Task: estimate the r2SCAN, for the best-conducting or the mean polarisation result for CuZnS2 (I-42d).
Answer: lowest plasmon energy for the most conductive or the average polarisation 1.98 eV

Q: What does r2SCAN, for the best-conducting or the mean polarisation give for KSr2Ta3O9 (P-3m1, No. 164)?
A: The lowest plasmon energy for the most conductive or the average polarisation is 2.16 eV.

Q: What does r2SCAN, for the best-conducting or the mean polarisation give for D022 TiAl3 (remark: above a zero of ε1 at 0.97 eV that is too damped to count)?
A: The lowest plasmon energy for the most conductive or the average polarisation is 16.69 eV.

Task: estimate the r2SCAN, for the best-conducting or the mean polarisation result for Ni15Zn4As (P4/mmm) (remark: above a zero of ε1 at 11.91 eV that is too damped to count).
Answer: lowest plasmon energy for the most conductive or the average polarisation 14.15 eV

Task: estimate the r2SCAN, for the best-conducting or the mean polarisation result for Ti6Ta5NbN14 (P1, No. 1) (remark: above a zero of ε1 at 0.37 eV that is too damped to count).
Answer: lowest plasmon energy for the most conductive or the average polarisation 15.52 eV

Q: What does r2SCAN, for the best-conducting or the mean polarisation give for La8Pt3Te5 (R-3m, No. 166) (remark: above a zero of ε1 at 1.75 eV that is too damped to count)?
A: The lowest plasmon energy for the most conductive or the average polarisation is 13.45 eV.

Task: estimate the r2SCAN+rVV10, for the best-conducting or the mean polarisation result for AgCuZnGaSe4 (I-4).
Answer: lowest plasmon energy for the most conductive or the average polarisation 1.50 eV

Q: What does r2SCAN, for the best-conducting or the mean polarisation give for NaLi7Cu4Pb2Sn2 (P-42m, No. 111)?
A: The lowest plasmon energy for the most conductive or the average polarisation is 2.13 eV.

Q: What does r2SCAN, for the best-conducting or the mean polarisation give for ZnSc8Hf3Zr4N16 (R-3m, No. 166)?
A: The lowest plasmon energy for the most conductive or the average polarisation is 2.12 eV.

Q: What does r2SCAN, for the best-conducting or the mean polarisation give for Ba3Ag8 (P-6m2, No. 187) (remark: above a zero of ε1 at 3.84 eV that is too damped to count)?
A: The lowest plasmon energy for the most conductive or the average polarisation is 7.69 eV.

Q: What does r2SCAN+rVV10, for the best-conducting or the mean polarisation give for Y2MnTe7 (Cmmm) (remark: above a zero of ε1 at 2.39 eV that is too damped to count)?
A: The lowest plasmon energy for the most conductive or the average polarisation is 16.35 eV.

Task: estimate the r2SCAN, for the best-conducting or the mean polarisation result for Li3CaHf8Zr4N16 (I4/mmm, No. 139).
Answer: lowest plasmon energy for the most conductive or the average polarisation 1.87 eV

Task: estimate the r2SCAN, for the best-conducting or the mean polarisation result for L21 TmPd2Sn (remark: above a zero of ε1 at 1.24 eV that is too damped to count).
Answer: lowest plasmon energy for the most conductive or the average polarisation 13.08 eV

Task: estimate the r2SCAN, for the best-conducting or the mean polarisation result for Ga7N6 (P3m1, No. 156) (remark: above a zero of ε1 at 1.20 eV that is too damped to count).
Answer: lowest plasmon energy for the most conductive or the average polarisation 18.52 eV

Q: What does PBEsol, for the best-conducting or the mean polarisation give for RhPdBe2 (Fm-3m, No. 225) (wavelength: 633, thickness: 10) (remark: above a zero of ε1 at 5.44 eV that is too damped to count)?
A: The lowest plasmon energy for the most conductive or the average polarisation is 22.40 eV.

Q: What does r2SCAN, for the best-conducting or the mean polarisation give for LuS2 (P4/nmm, No. 129)?
A: The lowest plasmon energy for the most conductive or the average polarisation is 2.59 eV.